Ti$_{12}$Mn$_{12}$N$_{5}$ (F$\bar{4}$3m, #216), double counting: fixed, bands: r2scan, kelvin: 600 by r2SCAN+DMFT at 600 K with a fixed double counting => proportion of states on the magnetic ions at the poorer edge of the DMFT band gap, defined as 0 if the gap is absent or set by a broad band 0.00 %
Mn$_{7}$B$_{3}$ (P6$_{3}$mc, #186) by r²SCAN => net magnetization 0.73 Bohr magnetons per atom